Simulation summary

formula	space group	system	experiment	functional	remark	result
Ni₃Fe	P6₃/mmc	-	-	r2SCAN	-	ρ_calc 8.887 g/cm3; avg. NN distance rNN 2.468 angstrom; cell parameter a 4.976 angstrom; unit-cell parameter c 4.041 angstrom; minimum nearest-neighbour distance for Ni 2.461 angstrom
Ag₂Cu₃	I4/mmm	-	-	r2SCAN	-	ρ_calc 9.745 g/cm3; avg. NN distance rNN 2.614 angstrom; cell parameter a 2.782 angstrom; unit-cell parameter c 17.89 angstrom; average of the 14 shortest interatomic distances from the Ag site 2.848 angstrom
PdCo₆	C2/m	-	-	PBEsol	-	ρ_calc 9.860 g/cm3; avg. NN distance rNN 2.415 angstrom; cell parameter a 10.73 angstrom; unit-cell edge length b 2.525 angstrom; unit-cell parameter c 6.123 angstrom; conventional unit cell angle β 111.0 degrees
Zr₂Pt₃SSe₉	Cm	-	-	HSE06+D3	-	ρ_calc 7.361 g/cm3; avg. NN distance rNN 2.510 angstrom; cell parameter a 22.33 angstrom; unit-cell edge length b 3.705 angstrom; unit-cell parameter c 8.421 angstrom; conventional unit cell angle β 102.0 degrees
CoCu5	P4/mmm	-	-	PBEsol	-	ρ_calc 9.309 g/cm3; avg. NN distance rNN 2.488 angstrom; cell parameter a 2.488 angstrom; unit-cell parameter c 10.85 angstrom; average of the 12 shortest interatomic distances from the Cu site 2.513 angstrom
KSnTa₂O₆	Fm3̄m	-	-	r2SCAN	-	ρ_calc 7.879 g/cm3; avg. NN distance rNN 2.176 angstrom; cell parameter a 8.037 angstrom; average of the 12 shortest interatomic distances from the Sn site 2.841 angstrom
MnFeHfGa₂	I4̄m2	-	-	PBEsol	-	ρ_calc 9.676 g/cm3; avg. NN distance rNN 2.484 angstrom; cell parameter a 3.664 angstrom; unit-cell parameter c 10.96 angstrom; average of the 5 shortest interatomic distances from the Ga site 2.396 angstrom
Mo2CrRhN	P4/mmm	-	-	PBEsol	-	ρ_calc 9.644 g/cm3; avg. NN distance rNN 2.125 angstrom; cell parameter a 4.039 angstrom; unit-cell parameter c 3.809 angstrom; average of the 12 shortest interatomic distances from the Rh site 2.802 angstrom
Zr₃Pd	Pm3̄n	-	-	r2SCAN	-	ρ_calc 7.700 g/cm3; avg. NN distance rNN 2.817 angstrom; cell parameter a 5.473 angstrom; average of the 14 shortest interatomic distances from the Zr site 3.180 angstrom
Sc3BiO7	Cmcm	-	-	r2SCAN	-	ρ_calc 5.686 g/cm3; avg. NN distance rNN 2.097 angstrom; cell parameter a 7.207 angstrom; unit-cell edge length b 10.18 angstrom; unit-cell parameter c 7.259 angstrom; mean radius of the first coordination shell around the scandium site 2.258 angstrom
Ta2MnIr2NiZn2	P-4m2	-	-	PBEsol	-	ρ_calc 14.85 g/cm3; avg. NN distance rNN 2.608 angstrom; cell parameter a 4.254 angstrom; unit-cell parameter c 6.121 angstrom; average of the 12 shortest interatomic distances from the Mn site 2.745 angstrom
Ir₅NiGe₄	Pm	-	-	PBEsol	-	ρ_calc 14.08 g/cm3; avg. NN distance rNN 2.449 angstrom; cell parameter a 5.269 angstrom; unit-cell edge length b 3.987 angstrom; unit-cell parameter c 7.364 angstrom; conventional unit cell angle β 93.01 degrees
Cr₆Al₂GaB₆	C2/m	-	-	PBEsol	-	ρ_calc 5.986 g/cm3; avg. NN distance rNN 2.006 angstrom; cell parameter a 6.504 angstrom; unit-cell edge length b 10.96 angstrom; unit-cell parameter c 4.111 angstrom; conventional unit cell angle β 108.5 degrees
AlWTiHf₂N₅	Imm2	-	-	PBEsol	-	ρ_calc 11.26 g/cm3; avg. NN distance rNN 2.115 angstrom; cell parameter a 3.018 angstrom; unit-cell edge length b 4.344 angstrom; unit-cell parameter c 15.43 angstrom; average of the 6 shortest interatomic distances from the Al site 2.071 angstrom
Sn₇Si₄C₃	R3m	-	-	r2SCAN	-	ρ_calc 5.259 g/cm3; avg. NN distance rNN 2.303 angstrom; cell parameter a 3.590 angstrom; unit-cell parameter c 83.10 angstrom; mean radius of the first coordination shell around the tin site 2.755 angstrom
Sc₅Ga₂C₃	R3̄m	-	-	PBEsol	-	ρ_calc 4.126 g/cm3; avg. NN distance rNN 2.405 angstrom; cell parameter a 3.266 angstrom; unit-cell parameter c 52.31 angstrom; mean radius of the first coordination shell around the scandium site 2.273 angstrom
MgPb3SnTe5	R3m	R3m order with 21% unlike pairs	-	r2SCAN	-	ρ_calc 7.128 g/cm3; avg. NN distance rNN 3.167 angstrom; cell parameter a 4.514 angstrom; unit-cell parameter c 111.1 angstrom
Pb3Hg2S4Se	R3m	-	-	PBEsol	-	ρ_calc 8.541 g/cm3; avg. NN distance rNN 2.861 angstrom; cell parameter a 4.088 angstrom; unit-cell parameter c 49.56 angstrom; average of the 6 shortest interatomic distances from the Hg site 2.799 angstrom
KTaO3	Cmmm	-	KTaO3 (perovskite, Pm-3m): density = 6.97 g/cm³	HSE06	-	ρ_calc 6.645 g/cm3; avg. NN distance rNN 2.131 angstrom; cell parameter a 5.854 angstrom; unit-cell edge length b 11.62 angstrom; unit-cell parameter c 3.939 angstrom; minimum nearest-neighbour distance for Ta 1.972 angstrom
Fe₃GeO₄	I4̄2m	-	-	r2SCAN	not the ground state	ρ_calc 4.941 g/cm3; avg. NN distance rNN 1.994 angstrom; cell parameter a 4.619 angstrom; unit-cell parameter c 9.581 angstrom; average of the 4 shortest interatomic distances from the Fe site 1.960 angstrom
Ba₂SnO₂Se₂	P2₁/m	-	-	r2SCAN	-	ρ_calc 5.549 g/cm3; avg. NN distance rNN 2.343 angstrom; cell parameter a 7.017 angstrom; unit-cell edge length b 6.393 angstrom; unit-cell parameter c 8.098 angstrom; conventional unit cell angle β 106.1 degrees
ScGaTa₂O₈	Cm	-	-	HSE06	-	ρ_calc 6.399 g/cm3; avg. NN distance rNN 1.912 angstrom; cell parameter a 12.68 angstrom; unit-cell edge length b 3.851 angstrom; unit-cell parameter c 6.732 angstrom; conventional unit cell angle β 107.3 degrees
Fe₃Co₂	C2/c	-	-	r2SCAN	-	ρ_calc 9.590 g/cm3; avg. NN distance rNN 2.375 angstrom; cell parameter a 8.103 angstrom; unit-cell edge length b 4.212 angstrom; unit-cell parameter c 6.200 angstrom; conventional unit cell angle β 110.9 degrees
BaBiS3	Pm-3m	-	-	r2SCAN	-	ρ_calc 5.179 g/cm3; avg. NN distance rNN 2.824 angstrom; cell parameter a 5.216 angstrom; average of the 2 shortest interatomic distances from the S site 2.608 angstrom
Ca2ScNbO6	P4/mmm	-	-	r2SCAN	-	ρ_calc 4.037 g/cm3; avg. NN distance rNN 2.107 angstrom; cell parameter a 4.004 angstrom; unit-cell parameter c 8.059 angstrom; average of the 6 shortest interatomic distances from the Nb site 1.979 angstrom
Ti₇InN₂	Fm3̄m	-	-	r2SCAN	-	ρ_calc 5.463 g/cm3; avg. NN distance rNN 2.259 angstrom; cell parameter a 8.345 angstrom; average of the 12 shortest interatomic distances from the In site 2.950 angstrom
Y5O7	C2/m	-	-	r2SCAN	-	ρ_calc 5.642 g/cm3; avg. NN distance rNN 2.271 angstrom; cell parameter a 11.00 angstrom; unit-cell edge length b 3.252 angstrom; unit-cell parameter c 9.521 angstrom; conventional unit cell angle β 105.9 degrees
TiPdNiAl	P6̄m2	-	-	r2SCAN	-	ρ_calc 6.889 g/cm3; avg. NN distance rNN 2.511 angstrom; cell parameter a 4.093 angstrom; unit-cell parameter c 7.975 angstrom; mean radius of the first coordination shell around the titanium site 2.769 angstrom
CuAl₂SbSe₂	I4̄m2	-	-	r2SCAN	-	ρ_calc 4.553 g/cm3; avg. NN distance rNN 2.477 angstrom; cell parameter a 4.101 angstrom; unit-cell parameter c 17.23 angstrom; average of the 4 shortest interatomic distances from the Sb site 2.611 angstrom
HfTi₂S₆	C2/m	-	-	r²SCAN+D3(BJ)	-	ρ_calc 4.273 g/cm3; avg. NN distance rNN 2.428 angstrom; cell parameter a 12.99 angstrom; unit-cell edge length b 3.487 angstrom; unit-cell parameter c 8.335 angstrom; conventional unit cell angle β 106.1 degrees
SnHg4Se2Te3	R3m	-	-	PBEsol	-	ρ_calc 9.325 g/cm3; avg. NN distance rNN 2.920 angstrom; cell parameter a 4.177 angstrom; unit-cell parameter c 51.70 angstrom; average of the 6 shortest interatomic distances from the Hg site 2.950 angstrom
PtBr₂	Pa3̄	-	PtBr2 (phase not stated): density = 6.65 g/cm³ (298 K)	PBEsol	-	ρ_calc 9.001 g/cm3; avg. NN distance rNN 2.615 angstrom; cell parameter a 6.398 angstrom; average of the 6 shortest interatomic distances from the Pt site 2.615 angstrom